SrAu3Si2 (P-1), Al substituting for Si (6-fold site), 1 in 8
functional: r²SCAN+SOC
electronic density of states near the Fermi level (within about 0.4 eV): 0.343 states/eV per atom

YAl2 (I41/amd)
functional: SOGGA
electronic density of states near the Fermi level (within about 0.4 eV): 0.532 states/eV per atom

MgPt9Al2 (P4/mmm), silicon replacing aluminum, 1 in 8
functional: PBEsol
electronic density of states near the Fermi level (within about 0.4 eV): 0.622 states/eV per atom

Pd3Ni5Ge4 (Pm), copper replacing palladium (site 1 of 3), 1 in 6
functional: HSE06
electronic density of states near the Fermi level (within about 0.4 eV): 0.328 states/eV per atom

Zr2AgAl (P4/mmm)
functional: r²SCAN+D3(BJ)-ATM
electronic density of states near the Fermi level (within about 0.4 eV): 0.734 states/eV per atom

Ca3Pt7Al2 (C2/m), neutral Ca vacancy (20-fold site), 36-atom cell
functional: r²SCAN+SOC
electronic density of states near the Fermi level (within about 0.4 eV): 0.437 states/eV per atom

Ba2Zn6Sn3 (P31m)
functional: MS0
electronic density of states near the Fermi level (within about 0.4 eV): 0.260 states/eV per atom

Ag9ZnIn2 (P4/mmm), gold replacing indium, 1 in 4
functional: OFR2
electronic density of states near the Fermi level (within about 0.4 eV): 0.290 states/eV per atom

Ta2Si (I4/mcm), indium replacing silicon, 1 in 8
functional: HSE06
electronic density of states near the Fermi level (within about 0.4 eV): 0.448 states/eV per atom

AuAl (P-6m2), In substituting for Al, 3.7% In
functional: r2SCAN
electronic density of states near the Fermi level (within about 0.4 eV): 0.286 states/eV per atom

NpSi3 (P4/mmm), tantalum replacing neptunium, 1 in 8
functional: r2SCAN
electronic density of states near the Fermi level (within about 0.4 eV): 0.666 states/eV per atom
spin polarization P close to the Fermi level: 8.84 %
total spin moment per cell: 3.155 μ_B
largest local magnetic moment (spin contribution): 3.017 μ_B

Y12Ni6Sn (Im-3), silver replacing nickel, 1 in 12
functional: HISS
electronic density of states near the Fermi level (within about 0.4 eV): 0.616 states/eV per atom

BaRh2In9 (P6/mmm), palladium replacing rhodium, 1 in 4
functional: HISS
electronic density of states near the Fermi level (within about 0.4 eV): 0.238 states/eV per atom

SrPt4Ga2 (P42/mnm)
functional: r2SCAN
electronic density of states near the Fermi level (within about 0.4 eV): 0.361 states/eV per atom

SrPt2O6 (P-31m)
functional: r2SCAN
electronic density of states near the Fermi level (within about 0.4 eV): 0.762 states/eV per atom

Sc4C2SSe (Amm2)
functional: LDA
electronic density of states near the Fermi level (within about 0.4 eV): 0.118 states/eV per atom

ZrNbCN (Pmm2), neutral zirconium-site vacancy (next to 4 C and 2 N), 32-atom cell
functional: HSE06
electronic density of states near the Fermi level (within about 0.4 eV): 0.236 states/eV per atom

TaW3S5Se3 (Pm), vanadium replacing tungsten (next to 2 S and 4 Se), 1 in 6
functional: HSE06+D3(BJ)
electronic density of states near the Fermi level (within about 0.4 eV): 0.167 states/eV per atom

Pt5Sn2 (P4/mmm), bismuth replacing tin (12-fold site), 12.5% Bi
functional: PBEsol
electronic density of states near the Fermi level (within about 0.4 eV): 0.311 states/eV per atom

orthorhombic MnAl6, indium replacing aluminum (site 1 of 3), 1 in 24
functional: PBEsol
electronic density of states near the Fermi level (within about 0.4 eV): 0.348 states/eV per atom

Nb2MoAl3N6 (P3m1)
functional: PBEsol
electronic density of states near the Fermi level (within about 0.4 eV): 0.504 states/eV per atom

HfZr3VN5 (I4mm)
functional: r2SCAN
remark: not the ground state
electronic density of states near the Fermi level (within about 0.4 eV): 0.327 states/eV per atom
spin polarization P close to the Fermi level: 21.85 %
largest local magnetic moment (spin contribution): 1.991 μ_B

WMo3P6As2 (Cm), selenium replacing phosphorus (site 2 of 6), 1 in 18
functional: AM05+U
electronic density of states near the Fermi level (within about 0.4 eV): 0.147 states/eV per atom

Ti5Te4 (I4/m), platinum replacing titanium (12-fold site), 1 in 15
functional: HSE06
electronic density of states near the Fermi level (within about 0.4 eV): 0.562 states/eV per atom